Relaxed structures from a DFT study of (CH3)3CNH2 adsorbed on Ru(0001) precovered with 7.9 NH per nm²

They can include metastable forms and reference structures, such as a clean host or a free molecule. Learned potentials proposed many of the starting structures, and made any amorphous part.

A slab (C4H19N9Ru64), relaxed in rev-vdW-DF2 with the first 32 atoms held:
96
Lattice="10.8425 0 0 -5.4212 9.3898 0 0 0 27.5" pbc="T T F"
Ru 0 1.565 6
Ru 2.711 1.565 6
Ru 5.421 1.565 6
Ru 8.132 1.565 6
Ru -1.355 3.912 6
Ru 1.355 3.912 6
Ru 4.066 3.912 6
Ru 6.777 3.912 6
Ru -2.711 6.26 6
Ru 0 6.26 6
Ru 2.711 6.26 6
Ru 5.421 6.26 6
Ru -4.066 8.607 6
Ru -1.355 8.607 6
Ru 1.355 8.607 6
Ru 4.066 8.607 6
Ru 1.355 0.783 8.138
Ru 4.066 0.783 8.138
Ru 6.777 0.783 8.138
Ru 9.487 0.783 8.138
Ru 0 3.13 8.138
Ru 2.711 3.13 8.138
Ru 5.421 3.13 8.138
Ru 8.132 3.13 8.138
Ru -1.355 5.477 8.138
Ru 1.355 5.477 8.138
Ru 4.066 5.477 8.138
Ru 6.777 5.477 8.138
Ru -2.711 7.825 8.138
Ru 0 7.825 8.138
Ru 2.711 7.825 8.138
Ru 5.421 7.825 8.138
Ru 8.148 1.576 10.237
Ru -1.355 3.918 10.231
Ru 1.356 3.896 10.242
Ru 4.077 3.926 10.214
Ru -4.066 8.582 10.224
Ru -1.379 8.606 10.231
Ru 4.086 8.602 10.228
Ru -0.013 1.56 10.275
Ru 2.739 1.559 10.312
Ru 5.406 1.568 10.251
Ru 6.772 3.891 10.296
Ru -2.697 6.278 10.292
Ru -0.011 6.253 10.261
Ru 2.717 6.258 10.258
Ru 5.426 6.279 10.291
Ru 1.364 8.618 10.312
Ru -1.378 5.396 12.319
Ru 4.07 5.442 12.324
Ru 1.318 5.538 12.342
Ru 4.104 0.753 12.447
Ru 9.458 0.776 12.425
Ru 1.35 0.866 12.448
Ru 0.057 3.135 12.365
Ru 8.182 3.157 12.356
Ru 6.819 5.453 12.404
Ru -2.707 7.812 12.434
Ru 5.399 7.813 12.434
Ru 6.784 0.838 12.456
Ru 2.645 3.128 12.481
Ru 5.375 3.149 12.455
Ru 0.054 7.758 12.46
Ru 2.656 7.754 12.461
N 5.413 1.582 13.695
N 8.193 1.656 13.67
N 4.021 4.005 13.698
N -1.319 8.526 13.666
N -4.073 8.618 13.651
N 4.021 8.557 13.664
N 1.286 2.395 13.777
N 1.352 6.949 13.777
H 6.687 6.717 14.639
H 5.403 1.58 14.722
H 8.195 1.58 14.694
H 3.979 3.899 14.72
N 6.609 5.694 14.663
H -1.31 8.563 14.693
H 4.014 8.584 14.692
H -4.079 8.75 14.674
H 1.289 2.399 14.803
H -1.691 4.621 14.803
H 5.604 5.496 14.758
H 1.35 6.969 14.803
H 7.035 3.176 15.179
H -1.7 6.309 15.379
C -1.999 5.28 15.636
C 7.338 5.189 15.871
C 6.907 3.744 16.11
H 5.845 3.694 16.406
H -1.45 4.973 16.541
H 7.506 3.287 16.912
H -3.582 7.108 16.914
C 6.942 6.064 17.071
H 5.85 6.054 17.222
H 7.419 5.701 17.994

A slab (C4H19N9Ru64), relaxed in rev-vdW-DF2 with the first 32 atoms held:
96
Lattice="10.8425 0 0 -5.4212 9.3898 0 0 0 27.5" pbc="T T F"
Ru 0 1.565 6
Ru 2.711 1.565 6
Ru 5.421 1.565 6
Ru 8.132 1.565 6
Ru -1.355 3.912 6
Ru 1.355 3.912 6
Ru 4.066 3.912 6
Ru 6.777 3.912 6
Ru -2.711 6.26 6
Ru 0 6.26 6
Ru 2.711 6.26 6
Ru 5.421 6.26 6
Ru -4.066 8.607 6
Ru -1.355 8.607 6
Ru 1.355 8.607 6
Ru 4.066 8.607 6
Ru 1.355 0.783 8.138
Ru 4.066 0.783 8.138
Ru 6.777 0.783 8.138
Ru 9.487 0.783 8.138
Ru 0 3.13 8.138
Ru 2.711 3.13 8.138
Ru 5.421 3.13 8.138
Ru 8.132 3.13 8.138
Ru -1.355 5.477 8.138
Ru 1.355 5.477 8.138
Ru 4.066 5.477 8.138
Ru 6.777 5.477 8.138
Ru -2.711 7.825 8.138
Ru 0 7.825 8.138
Ru 2.711 7.825 8.138
Ru 5.421 7.825 8.138
Ru 0.004 1.583 10.209
Ru 5.424 1.582 10.211
Ru 0.003 6.278 10.213
Ru 5.424 6.278 10.211
Ru 2.712 1.541 10.277
Ru 8.132 1.542 10.277
Ru -1.325 3.917 10.265
Ru 1.327 3.918 10.27
Ru 4.096 3.919 10.267
Ru 6.749 3.918 10.271
Ru -2.711 6.239 10.276
Ru 2.711 6.239 10.278
Ru -4.094 8.613 10.272
Ru -1.324 8.612 10.269
Ru 1.326 8.613 10.272
Ru 4.097 8.613 10.267
Ru 2.711 3.214 12.332
Ru 8.134 3.215 12.333
Ru -2.709 7.909 12.336
Ru 2.712 7.91 12.336
Ru -0.003 3.042 12.364
Ru 5.418 3.046 12.365
Ru -0.003 7.741 12.376
Ru 5.417 7.737 12.368
Ru 1.389 0.73 12.479
Ru 4.033 0.73 12.479
Ru 6.808 0.729 12.481
Ru 9.454 0.732 12.472
Ru -1.397 5.423 12.461
Ru 1.392 5.422 12.47
Ru 4.028 5.426 12.479
Ru 6.811 5.425 12.479
N 0 1.554 13.687
N 5.421 1.562 13.687
N -0.006 6.234 13.665
N 5.421 6.249 13.689
N 2.709 4.618 13.782
N 8.135 4.625 13.781
N -2.712 9.32 13.783
N 2.718 9.326 13.779
H 0 1.527 14.713
H 5.42 1.546 14.713
H -0.026 6.184 14.706
H 5.422 6.223 14.715
H 2.71 4.617 14.806
H 8.144 4.633 14.806
H -2.71 9.327 14.808
H 2.729 9.345 14.804
H 0.238 8.529 15.344
H 2.243 6.995 15.436
C 0.272 8.621 16.441
C 2.251 7.072 16.535
H 6.307 0.107 16.706
N -0.019 6.224 16.665
H 2.947 7.876 16.823
H -0.753 8.809 16.805
H 2.648 6.13 16.951
H -0.975 6.367 17.006
H 0.315 5.347 17.077
C 0.847 7.353 17.08
C 0.894 7.503 18.609
H 1.536 8.346 18.908
H -0.115 7.685 19.013
H 1.292 6.59 19.078

A slab (C4H19N9Ru64), relaxed in rev-vdW-DF2 with the first 32 atoms held:
96
Lattice="10.8425 0 0 -5.4212 9.3898 0 0 0 27.5" pbc="T T F"
Ru 0 1.565 6
Ru 2.711 1.565 6
Ru 5.421 1.565 6
Ru 8.132 1.565 6
Ru -1.355 3.912 6
Ru 1.355 3.912 6
Ru 4.066 3.912 6
Ru 6.777 3.912 6
Ru -2.711 6.26 6
Ru 0 6.26 6
Ru 2.711 6.26 6
Ru 5.421 6.26 6
Ru -4.066 8.607 6
Ru -1.355 8.607 6
Ru 1.355 8.607 6
Ru 4.066 8.607 6
Ru 1.355 0.783 8.138
Ru 4.066 0.783 8.138
Ru 6.777 0.783 8.138
Ru 9.487 0.783 8.138
Ru 0 3.13 8.138
Ru 2.711 3.13 8.138
Ru 5.421 3.13 8.138
Ru 8.132 3.13 8.138
Ru -1.355 5.477 8.138
Ru 1.355 5.477 8.138
Ru 4.066 5.477 8.138
Ru 6.777 5.477 8.138
Ru -2.711 7.825 8.138
Ru 0 7.825 8.138
Ru 2.711 7.825 8.138
Ru 5.421 7.825 8.138
Ru 0.005 1.583 10.21
Ru 5.424 1.583 10.209
Ru 0.003 6.278 10.211
Ru 5.424 6.277 10.209
Ru 2.71 1.541 10.279
Ru 8.132 1.543 10.274
Ru -1.325 3.919 10.268
Ru 1.328 3.919 10.269
Ru 4.096 3.918 10.267
Ru 6.749 3.917 10.27
Ru -2.71 6.239 10.276
Ru 2.711 6.239 10.276
Ru -4.095 8.614 10.275
Ru -1.326 8.613 10.267
Ru 1.328 8.613 10.273
Ru 4.096 8.611 10.268
Ru 2.711 3.214 12.333
Ru 8.134 3.214 12.334
Ru -2.709 7.91 12.336
Ru 2.713 7.913 12.341
Ru -0.004 3.045 12.365
Ru 5.418 3.042 12.366
Ru -0.003 7.737 12.367
Ru 5.418 7.736 12.37
Ru 1.386 0.73 12.496
Ru 4.032 0.731 12.47
Ru 6.811 0.732 12.479
Ru 9.448 0.732 12.464
Ru -1.392 5.426 12.477
Ru 1.39 5.424 12.478
Ru 4.026 5.424 12.473
Ru 6.815 5.423 12.47
N -0.02 1.563 13.686
N 5.42 1.554 13.686
N 0 6.248 13.686
N 5.423 6.232 13.677
N 2.709 4.621 13.782
N 8.131 4.623 13.781
N -2.692 9.318 13.783
N 2.711 9.331 13.778
H 5.424 1.526 14.711
H -0.066 1.558 14.711
H 0.002 6.226 14.713
H 5.438 6.181 14.702
H 2.706 4.614 14.807
H 8.131 4.625 14.806
H -2.643 9.324 14.807
H 2.793 9.346 14.803
H 4.972 8.532 15.133
H -3.714 7.501 15.828
H 4.036 7.581 16.079
N 4.56 8.463 16.075
H 1.314 0.663 16.16
C -4.161 7.36 16.825
H 6.23 6.353 16.857
C 0.851 0.431 17.133
C 5.615 8.436 17.108
H 0.099 1.205 17.348
H -3.353 7.384 17.574
H 1.637 0.481 17.901
H 4.443 7.174 18.443
C 4.939 8.158 18.453
H 4.179 8.924 18.664
H 5.675 8.156 19.27

A slab (C4H19N9Ru64), relaxed in rev-vdW-DF2 with the first 32 atoms held:
96
Lattice="10.8425 0 0 -5.4212 9.3898 0 0 0 27.5" pbc="T T F"
Ru 0 1.565 6
Ru 2.711 1.565 6
Ru 5.421 1.565 6
Ru 8.132 1.565 6
Ru -1.355 3.912 6
Ru 1.355 3.912 6
Ru 4.066 3.912 6
Ru 6.777 3.912 6
Ru -2.711 6.26 6
Ru 0 6.26 6
Ru 2.711 6.26 6
Ru 5.421 6.26 6
Ru -4.066 8.607 6
Ru -1.355 8.607 6
Ru 1.355 8.607 6
Ru 4.066 8.607 6
Ru 1.355 0.783 8.138
Ru 4.066 0.783 8.138
Ru 6.777 0.783 8.138
Ru 9.487 0.783 8.138
Ru 0 3.13 8.138
Ru 2.711 3.13 8.138
Ru 5.421 3.13 8.138
Ru 8.132 3.13 8.138
Ru -1.355 5.477 8.138
Ru 1.355 5.477 8.138
Ru 4.066 5.477 8.138
Ru 6.777 5.477 8.138
Ru -2.711 7.825 8.138
Ru 0 7.825 8.138
Ru 2.711 7.825 8.138
Ru 5.421 7.825 8.138
Ru 5.411 1.555 10.246
Ru 1.349 3.891 10.233
Ru 4.064 3.913 10.232
Ru -4.061 8.591 10.24
Ru -1.377 8.61 10.221
Ru 4.084 8.612 10.244
Ru -0.015 1.563 10.258
Ru 2.735 1.582 10.312
Ru 8.151 1.563 10.253
Ru -1.334 3.896 10.271
Ru 6.777 3.901 10.297
Ru -2.704 6.266 10.271
Ru -0.006 6.262 10.275
Ru 2.705 6.266 10.282
Ru 5.434 6.264 10.252
Ru 1.355 8.613 10.3
Ru -1.412 5.415 12.315
Ru 4.107 5.46 12.317
Ru -2.748 7.829 12.344
Ru 5.438 7.782 12.341
Ru 1.384 0.763 12.354
Ru 4.041 0.753 12.448
Ru 6.782 0.815 12.448
Ru -0.001 3.147 12.449
Ru 5.4 3.144 12.445
Ru 8.16 3.15 12.378
Ru 6.82 5.498 12.394
Ru 9.486 0.76 12.543
Ru 2.726 3.16 12.466
Ru 1.326 5.556 12.457
Ru 0.024 7.781 12.471
Ru 2.657 7.767 12.469
N 0.114 1.543 13.663
N 5.39 1.558 13.669
N 8.117 1.64 13.701
N 1.324 3.981 13.668
N 4.109 4.02 13.698
N 4.112 8.448 13.675
N -1.438 8.523 13.67
N 1.334 7.05 13.801
N 6.64 5.867 14.643
H 6.79 6.887 14.582
H 0.123 1.574 14.69
H 5.387 1.563 14.697
H 8.102 1.585 14.728
H 4.058 3.918 14.721
H 1.34 3.978 14.695
H 4.084 8.475 14.702
H -1.401 8.582 14.694
H -1.715 4.688 14.777
H 5.624 5.744 14.753
H 1.339 7.023 14.827
H 6.976 3.327 15.162
H -1.64 6.374 15.361
C -1.986 5.359 15.614
C 7.347 5.334 15.851
C 6.861 3.906 16.09
H 5.796 3.895 16.379
H -1.454 5.021 16.518
H 7.437 3.432 16.9
H -3.506 7.26 16.882
C 6.99 6.227 17.05
H 5.9 6.25 17.21
H -3.379 5.853 17.971

A slab (C4H19N9Ru64), relaxed in rev-vdW-DF2 with the first 32 atoms held:
96
Lattice="10.8425 0 0 -5.4212 9.3898 0 0 0 27.5" pbc="T T F"
Ru 0 1.565 6
Ru 2.711 1.565 6
Ru 5.421 1.565 6
Ru 8.132 1.565 6
Ru -1.355 3.912 6
Ru 1.355 3.912 6
Ru 4.066 3.912 6
Ru 6.777 3.912 6
Ru -2.711 6.26 6
Ru 0 6.26 6
Ru 2.711 6.26 6
Ru 5.421 6.26 6
Ru -4.066 8.607 6
Ru -1.355 8.607 6
Ru 1.355 8.607 6
Ru 4.066 8.607 6
Ru 1.355 0.783 8.138
Ru 4.066 0.783 8.138
Ru 6.777 0.783 8.138
Ru 9.487 0.783 8.138
Ru 0 3.13 8.138
Ru 2.711 3.13 8.138
Ru 5.421 3.13 8.138
Ru 8.132 3.13 8.138
Ru -1.355 5.477 8.138
Ru 1.355 5.477 8.138
Ru 4.066 5.477 8.138
Ru 6.777 5.477 8.138
Ru -2.711 7.825 8.138
Ru 0 7.825 8.138
Ru 2.711 7.825 8.138
Ru 5.421 7.825 8.138
Ru -1.354 3.936 10.21
Ru 4.066 3.93 10.242
Ru -0.018 6.254 10.242
Ru 4.074 8.603 10.228
Ru 0.001 1.576 10.252
Ru 2.732 1.569 10.279
Ru 5.406 1.559 10.273
Ru 8.137 1.573 10.252
Ru 1.35 3.919 10.31
Ru 6.781 3.903 10.278
Ru -2.681 6.247 10.271
Ru 2.745 6.251 10.274
Ru 5.402 6.253 10.276
Ru -4.072 8.595 10.26
Ru -1.349 8.6 10.252
Ru 1.356 8.589 10.266
Ru 9.492 0.72 12.31
Ru 1.364 0.826 12.344
Ru 6.771 0.817 12.341
Ru -2.727 7.843 12.295
Ru -0.016 7.849 12.346
Ru 4.069 0.675 12.401
Ru 8.083 3.082 12.441
Ru -1.4 5.453 12.439
Ru 1.356 5.508 12.444
Ru 6.81 5.513 12.36
Ru 0.034 3.067 12.46
Ru 2.646 3.074 12.463
Ru 5.486 3.064 12.454
Ru 2.715 7.862 12.471
Ru 5.458 7.86 12.481
Ru 4.085 5.456 12.556
N -0.07 6.328 13.634
N -1.383 3.846 13.66
N 4.075 3.781 13.672
N 2.667 6.282 13.71
N 5.594 6.274 13.704
N 4.086 8.727 13.706
N 1.325 2.26 13.791
N 6.804 2.254 13.777
N 4.013 0.901 14.651
H 3.123 1.416 14.677
H 4.764 1.596 14.75
H -1.382 3.847 14.689
H 4.076 3.82 14.702
H -0.023 6.28 14.66
H 2.664 6.306 14.739
H 5.574 6.284 14.731
H -2.061 7.612 14.724
H 4.079 8.688 14.733
H 1.221 2.346 14.81
H 6.894 2.323 14.799
H 0.45 8.447 15.031
H -3.361 8.603 15.425
C -2.344 8.218 15.603
C -1.358 9.362 15.824
C 0.077 8.859 15.982
H 6.172 0.294 16.27
H -2.366 7.555 16.484
H 0.128 8.09 16.769
H 2.617 1.136 16.981
C 3.652 0.768 17.074
H 4.317 1.635 17.224
H 3.708 0.138 17.974

A slab (H8N8Ru64), relaxed in rev-vdW-DF2 with the first 32 atoms held:
80
Lattice="10.8425 0 0 -5.4212 9.3898 0 0 0 27.5" pbc="T T F"
Ru 0 1.565 6
Ru 2.711 1.565 6
Ru 5.421 1.565 6
Ru 8.132 1.565 6
Ru -1.355 3.912 6
Ru 1.355 3.912 6
Ru 4.066 3.912 6
Ru 6.777 3.912 6
Ru -2.711 6.26 6
Ru 0 6.26 6
Ru 2.711 6.26 6
Ru 5.421 6.26 6
Ru -4.066 8.607 6
Ru -1.355 8.607 6
Ru 1.355 8.607 6
Ru 4.066 8.607 6
Ru 1.355 0.783 8.138
Ru 4.066 0.783 8.138
Ru 6.777 0.783 8.138
Ru 9.487 0.783 8.138
Ru 0 3.13 8.138
Ru 2.711 3.13 8.138
Ru 5.421 3.13 8.138
Ru 8.132 3.13 8.138
Ru -1.355 5.477 8.138
Ru 1.355 5.477 8.138
Ru 4.066 5.477 8.138
Ru 6.777 5.477 8.138
Ru -2.711 7.825 8.138
Ru 0 7.825 8.138
Ru 2.711 7.825 8.138
Ru 5.421 7.825 8.138
Ru -1.353 3.935 10.212
Ru 4.066 3.936 10.236
Ru -0.022 6.25 10.246
Ru -1.347 8.602 10.249
Ru 4.075 8.603 10.233
Ru 0.002 1.577 10.255
Ru 2.723 1.574 10.266
Ru 5.413 1.563 10.257
Ru 8.137 1.574 10.254
Ru 1.348 3.921 10.312
Ru 6.784 3.903 10.277
Ru -2.679 6.247 10.27
Ru 2.744 6.252 10.281
Ru 5.398 6.252 10.278
Ru -4.073 8.591 10.253
Ru 1.357 8.581 10.267
Ru 4.068 0.679 12.318
Ru 9.494 0.727 12.316
Ru -2.719 7.865 12.3
Ru 1.401 0.824 12.363
Ru 6.746 0.816 12.356
Ru -1.408 5.453 12.449
Ru 1.355 5.516 12.446
Ru 6.812 5.514 12.36
Ru -0.029 7.907 12.383
Ru 0.035 3.069 12.479
Ru 2.657 3.067 12.464
Ru 5.478 3.053 12.453
Ru 8.086 3.087 12.454
Ru 2.719 7.861 12.472
Ru 5.459 7.858 12.475
Ru 4.084 5.445 12.572
N -0.073 6.356 13.621
N -1.38 3.85 13.678
N 4.078 3.756 13.683
N 2.664 6.286 13.715
N 5.596 6.274 13.7
N 4.091 8.727 13.7
N 1.345 2.26 13.778
N 6.793 2.259 13.768
H -0.043 6.366 14.647
H 4.087 3.727 14.711
H -1.381 3.849 14.705
H 2.649 6.313 14.743
H 5.602 6.286 14.727
H 4.092 8.698 14.727
H 1.361 2.244 14.803
H 6.787 2.266 14.794
